Calculated properties

Within r2SCAN on r2SCAN+rVV10 geometries, a surface Hf atom (bonded to 6 O, and to C of the adsorbate; 0.8 Å below the adsorbate-free surface's top heavy atom) beside intact adsorbed InMe3 on bare m-HfO2(-111) surface (0.76 nm⁻² coverage) is found to have a Bader charge of Hf (ground state) of 2.64 e and a Bader charge of Hf (with the core hole, counting its charge) of 2.73 e.